{"compound": "MgHgTe2", "space_group": "R3m", "method": "r2SCAN", "high-frequency dielectric constant ε∞ (r2SCAN)": 8.52}
{"compound": "RbCuZrTe₃", "space_group": "Cmcm", "method": "r2SCAN", "E_form [eV atom⁻¹]": -0.96}
{"compound": "GeF2", "space_group": "P212121", "measured": "density 3.64 g/cm³ (orthorhombic, 298 K), cohesive energy 4.19 eV per atom (heats of formation)", "method": "r²SCAN+rVV10", "density ρ [g/cm3]": 4.02, "ΔE vs. competing phases [meV atom⁻¹]": 21, "crystal binding energy relative to isolated atoms [eV atom⁻¹]": 4.15}
{"compound": "Sr₂SnBi₂(112) slab", "space_group": "Immm", "method": "r²SCAN+rVV10", "vacuum work function [eV]": 3.39}
{"compound": "Ba2PtGa", "space_group": "R3m", "method": "rev-vdW-DF2", "magnetic moment [μ_B/atom]": 0.00}
{"compound": "Li₂Ba₃Pb₅", "space_group": "Immm", "method": "r2SCAN", "magnetic moment [μ_B/atom]": 0.00}
{"compound": "Na₂NiO₂", "space_group": "Cmc2₁", "method": "evGW0 from r²SCAN", "Eg^dir (evGW₀) [eV]": 4.06}
{"compound": "ZrGeO₃", "space_group": "R3̄", "system": "temperature: 300", "method": "HSE06+D3", "phonon thermal conductivity along c at room temperature from Boltzmann transport calculations with the HSE06 hybrid functional [W m-1 K-1]": 2.10}
{"compound": "Mg₂ZnS₃", "space_group": "Cc", "method": "G₀W₀@r²SCAN (with r²SCAN's spin-orbit coupling added)", "theoretical smallest direct gap from G0W0 with spin-orbit coupling [eV]": 4.82, "theoretical energy difference between the lowest direct and fundamental quasiparticle gaps (G₀W₀ including spin–orbit coupling) [eV]": 0.00}
{"compound": "Er₂AlS", "space_group": "Cmcm", "method": "Boltzmann equation in r²SCAN", "relative coherence contribution to the lattice thermal conductivity at room temperature (BTE, r2SCAN) [%]": 1.17, "r2SCAN BTE mode-averaged phonon linewidth normalized by frequency at room temperature [%]": 1.22}
{"compound": "Ta6W5Ru", "space_group": "Immm", "method": "the Boltzmann equation for a metal (on r²SCAN's electron-phonon coupling, with PBEsol's spin-orbit correction)", "electron MFP at room temperature (r²SCAN, incl. SOC correction if any) [nm]": 16.0, "phonon contribution to the electrical resistivity at room temperature at the r2SCAN level, with any spin-orbit coupling (SOC) correction included [μΩ-cm]": 6.97, "electrical resistivity of a square nanowire 8 nm wide at room temperature (r2SCAN, with any SOC correction) [μΩ-cm]": 17.0, "Drude relaxation time at room temperature [fs]": 19.19, "ρ_max/ρ_min over directions (r2SCAN, SOC-corrected where applicable)": 1.26, "phonon-limited resistivity at room temperature along the most conductive direction (r2SCAN, with any spin-orbit correction) [μΩ-cm]": 6.11}
{"compound": "wurtz-stannite AgCd₂GaS₄", "method": "r2SCAN", "static relative permittivity": 8.9}
{"compound": "CuFeO3", "space_group": "C2/m", "method": "r²SCAN+U", "bulk modulus [GPa]": 158}
{"compound": "tetragonal SrMoO₄", "measured": "density 4.662 g/cm³ (scheelite)", "method": "r²SCAN+rVV10", "density ρ [g/cm3]": 4.77, "ΔE vs. competing phases [meV atom⁻¹]": -247, "crystal binding energy relative to isolated atoms [eV atom⁻¹]": 6.03}
{"compound": "RhTe₆Cl₃", "space_group": "R3̄c", "method": "AMSET without the carriers' screening of phonons (r²SCAN's bands fitted to HSE06's, with spin-orbit coupling)", "p-type carrier mobility at 600 K computed with AMSET [cm2/V·s]": 14, "peak thermoelectric power factor (PF) for holes calculated with AMSET at 600 K [μW/(cm K²)]": 5.7, "AMSET-predicted Seebeck coefficient α at nh = 10¹⁹ cm⁻³ and T = 600 K [μV/K]": 311, "ZT_max (p-type, T = 600 K, κph assumed)": 0.23, "μh (AMSET, 600 K, second-best axis) [cm2/V·s]": 15, "polar optical phonon scattering rate of holes in the pure crystal at 600 K [per ps]": 203.6}
{"compound": "CuCdGaS₃(011) slab", "space_group": "C222₁", "method": "r²SCAN+rVV10", "surface energy σ [J m⁻²]": 0.64}